DFT results

PtMn2Mo [P4/mmm] by DFT-PBEsol => DOS within ~0.2 eV of EF 0.813 states/eV per atom, average vF 3.889 10⁵ m/s, near-EF spin polarization -32.47 %, modulus of rigidity (Hill average) 145.3 GPa, polycrystalline Young's modulus (Hill) 368.4 GPa, C11 377.7 GPa
NbCu2 [I4/mmm] by BEEF-vdW => Debye temperature derived from elastic moduli 333.3 K
Zn3MgGe4O12 [C2] by rMS-RPBEl => effective mass of electrons 0.30 mₑ
LuAP [R-3c], in the LaAlO3 lattice by hybrid DFT (HSE06) => theoretical smallest valence-to-conduction band gap at the same k-point 6.112 eV